Simulation summary

- InGaAl2P4 (Pm, no. 6): GLLB-SC electron band mass 0.29 m0
- ordered Cd0.25Zn0.75O (Cm, no. 8), uniaxial strain ε = +2% along [100]: RPBE electron band mass 0.09 m0
- Si3N4 (Fd-3m), on the lattice of Ge3N4: GGA-PBEsol electron band mass 0.39 m0; vs experimental value: Si3N4 (amorphous): electron mass 0.5 m_e (film, approximate value)
- NaLiTaNbO6 (R3, no. 146), +1.5% (0001) biaxial strain, out-of-plane dimension fixed: GGA-PBE electron band mass 1.18 m0
- ordered Ga0.5Al0.5N (Pmn2_1, no. 31), +3% (100) biaxial strain, out-of-plane dimension fixed: PW91 electron band mass 0.23 m0
- Sc3InAlN5 (Cm, no. 8), +3.6% (100) biaxial strain, out-of-plane dimension fixed: GGA-PBE electron band mass 0.50 m0
- LiCaP (P-62m, no. 189), +2% (0001) biaxial strain, out-of-plane dimension fixed: rSCAN electron band mass 0.39 m0
- Zn4SiGe3N8 (P1, no. 1), uniaxial strain ε = +1.2% along [010]: r2SCAN+D3(BJ) electron band mass 0.24 m0
- YInGa2N4 (Cm, no. 8): r2SCAN meta-GGA electron band mass 0.14 m0
- HfGe2SiO8 (Pm): r2SCAN meta-GGA electron band mass 0.46 m0
- NaK3H4 (Pmmm): DFT-LDA electron band mass 0.45 m0
- 4H-SiC (P63mc): PBE+D3(BJ) electron band mass 0.36 m0; vs experimental value: electron mass 0.36 m_e (4H, conductivity)